Computed values

* Ag3Cu2NiIn2 [R3m], at 10 GPa: PBEsol density of states within about 0.2 eV of the Fermi energy 0.288 states/eV per atom
* Ga2CuGeO5 [P3m1]: rev-vdW-DF2 (remark: doubtful: the cells may be in different spin or electronic states, so their differences needn't come from the stated change) density of states within about 0.2 eV of the Fermi energy 0.428 states/eV per atom
* NbRu5C4 [P4/mmm]: HSE06 (remark: doubtful) density of states within about 0.2 eV of the Fermi energy 0.511 states/eV per atom
* ZnSnS [P21/m], in the HgSnS lattice: LDA density of states within about 0.2 eV of the Fermi energy 0.252 states/eV per atom
* WAs2 [I4/mcm], in the WSb2 lattice: r2SCAN density of states within about 0.2 eV of the Fermi energy 0.731 states/eV per atom
* Nb3Ru4Cu [I4/mmm]: MS1 density of states within about 0.2 eV of the Fermi energy 0.280 states/eV per atom
* TaCrW2C3 [R3m], in the TaNbW2C3 lattice: PBEsol density of states within about 0.2 eV of the Fermi energy 0.656 states/eV per atom
* PdTlSe [C2/m]: HSE06 density of states within about 0.2 eV of the Fermi energy 0.051 states/eV per atom